{"formula": "Ba2C3", "sg": "C2/m", "xc": "r²SCAN", "formation energy [eV/atom]": -0.10}